Computed values

tetragonal Pb3MgSe4 [I4/mmm] by GFN1-xTB (tight binding) -> elastic modulus C44 16.67 GPa, ν_H 0.316, longitudinal sound velocity v_l (polycrystalline) 4.004 km/s, polycrystalline transverse sound velocity 2.079 km/s, Θ_D (elastic) 236.9 K
Sr2SnZr3O9 [P4/mmm] by DFT-r2SCAN -> average volume per atom 14.3 Å³/atom
VAl2Fe [Cmme] by DFT-PBEsol -> ΔH_f -0.16 eV/atom
orthorhombic LaZn2GeC [Cmcm], under biaxial strain of +0.8% in the (001) plane by WC -> electronic density of states near the Fermi level (within about 0.2 eV) 0.417 states/eV per atom
MgCu2O3 [Pmmn] by DFT (LDA) -> electronic density of states near the Fermi level (within about 0.4 eV) 0.383 states/eV per atom
tetragonal Y2Mn3CoSi4 [P-4m2] by DFT (LDA) -> electronic density of states near the Fermi level (within about 0.2 eV) 0.784 states/eV per atom, degree of spin polarisation around E_F -41.00 %, maximum atom-resolved spin moment 1.855 μ_B
Rh5NiAl6 [Cmmm] by DFT-PBEsol -> electronic density of states near the Fermi level (within about 0.4 eV) 0.401 states/eV per atom, shear modulus (VRH average) 79.81 GPa, Young's modulus (Voigt–Reuss–Hill average) 211.9 GPa, ν_H 0.327, longitudinal sound velocity v_l (polycrystalline) 6.290 km/s, polycrystalline transverse sound velocity 3.187 km/s
MgVF6 [P4/mmm], P4/mmm order with 33% unlike pairs by DFT-r2SCAN -> theoretical density 2.739 g/cc, average nearest-neighbor distance 1.854 Å
tetragonal PbHgZnTe3 [I4mm], at 2 GPa by DFT-r2SCAN -> average volume per atom 28.0 Å³/atom
LiLuNiGe [F-43m] by DFT-r2SCAN -> effective mass of electrons 0.52 mₑ
triclinic BaSi7P10 [P1], under biaxial strain of +0.8% in the (001) plane by DFT-PBEsol -> reciprocal of the direction-averaged inverse hole effective mass 0.916 mₑ, E_strained − E_unstrained 1.020 meV/atom, average in-plane stress (tensile positive) 1.065 GPa
tetragonal Hf2NbGe2 [P4/mbm] by MS1 -> electronic density of states near the Fermi level (within about 0.2 eV) 0.451 states/eV per atom
monoclinic As3N5 [C2/c], at 20 GPa by DFT-r2SCAN -> average volume per atom 11.3 Å³/atom
orthorhombic Be3ZnTe3S [Imm2], Cm configuration, 42% heteroatomic pairs by GLLB-SC -> effective mass of electrons 0.27 mₑ
hexagonal NaZnP [P-6m2] by DFT-PBEsol -> theoretical minimum direct energy gap 0.891 eV
tetragonal zircon BiVO4 [I41/amd] by DFT-r2SCAN -> effective mass of electrons 1.31 mₑ